First-principles data

| compound | case | method | remark | result |
|---|---|---|---|---|
| breakdown of CH3C(CH2)O already adsorbed on molybdenum (110) into CH3CO* and CH2* | - | r2SCAN+rVV10//rev-vdW-DF2 | the same calculation in rev-vdW-DF2 missed its lab check | activation energy (E_a) relative to the adsorbed reactant state 0.72 eV |
| the reaction SiClI2* → SiI2* + Cl* on Si-terminated hexagonal MoSi2(10-11) | - | rev-vdW-DF2 | this method missed its lab check; the surface itself rearranges | activation energy (E_a) relative to the adsorbed reactant state 0.52 eV |
| the reaction Ir(acac)(CO)2* → Ir(CH3C(O)CC(CH3)O)(CO)2* + H* on Ir(111) precovered with 6.2 CH3 per nm² | 1.61 nm² cell, acac: acetylacetonate | rev-vdW-DF2 | this method missed its lab check on clean surfaces' barriers; the barrier may be too high, as the path starts above the reactants' lowest state | activation energy (E_a) relative to the adsorbed reactant state 1.86 eV; transition-state energy relative to the gas-phase reactant 0.16 eV; transition-state energy relative to that on the clean surface, both referenced to the gas phase 2.12 eV |
| elementary step SiClN(C(CH3)(NCH(CH3)2))(CH(CH3)2)* → SiN(C(CH3)(NCH(CH3)2))(CH(CH3)2)* + Cl* over CoSi2(111) with Si termination | - | rev-vdW-DF2 | this method missed its lab check; the saddle is mainly another motion than the bond's breaking | activation energy (E_a) relative to the adsorbed reactant state 0.80 eV |
| H atom transfer from adsorbed CH2NH to the Si-terminated NbSi2(10-12) surface, leaving CHNH* | - | RPBE//rev-vdW-DF2 | - | activation energy (E_a) relative to the adsorbed reactant state 0.79 eV; transition-state energy relative to the gas-phase reactant -0.34 eV |
| the reaction SiCl4* → SiCl3* + Cl* on Si-terminated NiSi2(111) | - | RPBE//rev-vdW-DF2 | the reactant is unbound in this method, so this means little | activation energy (E_a) relative to the adsorbed reactant state 1.05 eV |
| elementary step cyclo[CH(CH3)CH2CH2CH2CH2]* → cyclo[C(CH3)CH2CH2CH2CH2]* + H* on the Rh(211) surface | - | r2SCAN+rVV10//rev-vdW-DF2 | the same calculation in rev-vdW-DF2 missed its lab check; the slab's lower magnetic state isn't used | activation energy (E_a) relative to the adsorbed reactant state 0.31 eV; transition-state energy relative to the gas-phase reactant -0.78 eV |
| splitting of surface-bound SiHOC(CH3)(CHC(CH3)(O)) into surface-bound SiOC(CH3)(CHC(CH3)(O)) and one H adatom on the CsCl-type RuSi(110) slab terminated by Ru and Si | - | r2SCAN+rVV10//rev-vdW-DF2 | the same calculation in rev-vdW-DF2 missed its lab check | activation energy (E_a) relative to the adsorbed reactant state 0.87 eV |